{"compound": "hexagonal molybdenum phosphide", "method": "r2SCAN", "√⟨u_c²⟩ of Mo at 298 K [angstrom]": 0.044, "rms thermal displacement of Mo atoms normal to the c axis at 298 K [angstrom]": 0.051, "√⟨u_c²⟩ of P at 298 K [angstrom]": 0.056, "rms thermal displacement of P atoms normal to the c axis at 298 K [angstrom]": 0.057}